Simulation summary

HSE06 gives a pair made of a Hf vacancy and an interstitial H atom in ordered Hf0.5Zr0.5O2 [Pc] (alloy with ordered site occupancy) (remark: the host may rearrange around v_Hf–H_i(+1); the host may rearrange around v_Hf–H_i(0)) a (+/0) charge transition level above the VBM of 1.36 eV and a (+/0) charge transition level below the CBM of 4.22 eV. HSE06 predicts that a N interstitial in CaCN2 (calcium carbodiimide) [R-3m] has a (+/0) charge transition level above the VBM of 1.81 eV, a (+/0) charge transition level below the CBM of 3.01 eV, a (0/−) charge transition level above the VBM of 2.16 eV, a (0/−) charge transition level below the CBM of 2.66 eV, a (−/2−) charge transition level above the VBM of 3.71 eV and a (−/2−) charge transition level below the CBM of 1.10 eV. HSE06 predicts that Mg incorporated on the Li sublattice in lithium palladium oxide (Li2PdO2) [Immm] (remark: further charges may be stable) has a (+/0) charge transition level above the VBM of 2.31 eV and a (+/0) charge transition level below the CBM of 0.89 eV. r²SCAN+rVV10 with HSE06 band edges gives a Sn-on-Mg antisite in magnesium beryllium tin arsenide (MgBeSn2As4) [I-4] (remark: further charges may be stable) a (2+/+) charge transition level above the VBM of 1.12 eV and a (2+/+) charge transition level below the CBM of 0.14 eV. HSE06 gives N on O's site in Bi4Ta2O11 [P-1] (site 2i at 0.09 0.61 0.12) (remark: further charges may be stable) a (3+/−) charge transition level above the VBM of 1.27 eV and a (3+/−) charge transition level below the CBM of 2.79 eV. r²SCAN+rVV10 with HSE06 band edges gives a H vacancy in C13H20N2O (prilocaine) [P-1] (atomic position 2i: 0.09, 0.23, 0.51) a (+/0) charge transition level above the VBM of 0.71 eV, a (+/0) charge transition level below the CBM of 4.58 eV, a (0/−) charge transition level above the VBM of 3.90 eV and a (0/−) charge transition level below the CBM of 1.38 eV. r²SCAN with HSE06 band edges gives Sr vacancy in Ba2SrTeO6 [R-3] a (2+/−) charge transition level above the VBM of 1.14 eV, a (2+/−) charge transition level below the CBM of 4.14 eV, a (−/2−) charge transition level above the VBM of 1.35 eV and a (−/2−) charge transition level below the CBM of 3.93 eV. HSE06 gives a Cu interstitial in Ag3Cu3P2S8 [P1] a (+/−) charge transition level above the VBM of 1.79 eV and a (+/−) charge transition level below the CBM of 0.55 eV. r²SCAN with HSE06 band edges predicts that an interstitial H atom in Ba8Al10O5(BO3)12 [P-1] has a (+/−) charge transition level above the VBM of 3.88 eV and a (+/−) charge transition level below the CBM of 2.36 eV. HSE06 predicts that a F vacancy in cubic barium difluoride [Fm-3m] has a (+/0) charge transition level above the VBM of 7.04 eV, a (+/0) charge transition level below the CBM of 1.72 eV, a (0/−) charge transition level above the VBM of 8.36 eV and a (0/−) charge transition level below the CBM of 0.40 eV. HSE06 predicts that a Te-on-Bi antisite in TlBiTe2 (thallium bismuth ditelluride) [R-3m] (remark: further charges may be stable) has a (+/−) charge transition level above the VBM of 0.58 eV and a (+/−) charge transition level below the CBM of 0.08 eV. DD-RSH-CAM gives interstitial H in TiSiO4 [F-43m] a (+/0) charge transition level above the VBM of 5.19 eV, a (+/0) charge transition level below the CBM of 4.29 eV, a (0/−) charge transition level above the VBM of 8.19 eV and a (0/−) charge transition level below the CBM of 1.29 eV. HSE06 gives F incorporated on the O sublattice in barium indium gallium oxide (Ba2InGaO5) [Imma] (Wyckoff position 8g (0.25, 0.01, 0.25)) (remark: further charges may be stable) a (+/0) charge transition level above the VBM of 2.89 eV and a (+/0) charge transition level below the CBM of 0.01 eV. DD-RSH-CAM predicts that P vacancy in HgP2 [P43212] (site 8b at 0.02 0.02 0.63) (remark: further charges may be stable) has a (+/0) charge transition level above the VBM of 0.41 eV, a (+/0) charge transition level below the CBM of 1.37 eV, a (0/−) charge transition level above the VBM of 0.75 eV and a (0/−) charge transition level below the CBM of 1.03 eV. HSE06 gives a N vacancy in C4H6AgN3 [I-42d] a (+/0) charge transition level above the VBM of 1.08 eV, a (+/0) charge transition level below the CBM of 3.20 eV, a (0/−) charge transition level above the VBM of 3.01 eV and a (0/−) charge transition level below the CBM of 1.27 eV. r²SCAN with HSE06 band edges gives an interstitial H atom in barium praseodymium scandium oxide (BaPr2Sc2O7) [P42/mnm] (remark: further charges may be stable; 4f levels left out) a (+/−) charge transition level above the VBM of 3.20 eV and a (+/−) charge transition level below the CBM of 1.98 eV. HSE06 predicts that Co incorporated on the La sublattice in tetragonal lanthanum oxide fluoride has a (2−/3−) charge transition level above the VBM of 5.81 eV, a (2−/3−) charge transition level below the CBM of 0.55 eV, a (3−/4−) charge transition level above the VBM of 6.21 eV and a (3−/4−) charge transition level below the CBM of 0.16 eV. HSE06 predicts that interstitial H in Ca3InP3 [Pnma] has a (+/−) charge transition level above the VBM of 1.16 eV and a (+/−) charge transition level below the CBM of 0.51 eV. r²SCAN with HSE06 band edges gives H vacancy in KGaH4 [Pnma] (site 8d at 0.08 0.02 0.82) (remark: further charges may be stable) a (+/0) charge transition level above the VBM of 3.87 eV, a (+/0) charge transition level below the CBM of 2.37 eV, a (0/−) charge transition level above the VBM of 4.29 eV and a (0/−) charge transition level below the CBM of 1.96 eV. HSE06 predicts that a Zr interstitial in BaZrO3 (barium zirconium oxide) [I4/mcm] (remark: further charges may be stable) has a (4+/3+) charge transition level above the VBM of 3.48 eV, a (4+/3+) charge transition level below the CBM of 1.22 eV, a (3+/2+) charge transition level above the VBM of 3.97 eV, a (3+/2+) charge transition level below the CBM of 0.73 eV, a (2+/0) charge transition level above the VBM of 4.11 eV and a (2+/0) charge transition level below the CBM of 0.59 eV. HSE06 predicts that a Hf vacancy in Hf2N2Se [P63/mmc] has a (3−/4−) charge transition level above the VBM of 0.60 eV and a (3−/4−) charge transition level below the CBM of 0.87 eV. r²SCAN+rVV10 with HSE06 band edges gives Se vacancy in Er2MgSe4 [Fd-3m] (remark: further charges may be stable; 4f levels left out) a (2+/+) charge transition level above the VBM of 1.87 eV, a (2+/+) charge transition level below the CBM of 0.32 eV, a (+/0) charge transition level above the VBM of 1.89 eV and a (+/0) charge transition level below the CBM of 0.29 eV. HSE06 gives interstitial Ni in 3C-SiC [F-43m] (remark: further charges may be stable) a (+/0) charge transition level above the VBM of 0.66 eV and a (+/0) charge transition level below the CBM of 1.57 eV. r²SCAN with HSE06 band edges predicts that S incorporated on the O sublattice in coesite (silicon(IV) oxide) (8f site at (0.21, 0.46, 0.98)) has a (2+/+) charge transition level above the VBM of 0.48 eV, a (2+/+) charge transition level below the CBM of 7.23 eV, a (+/0) charge transition level above the VBM of 1.71 eV and a (+/0) charge transition level below the CBM of 5.99 eV.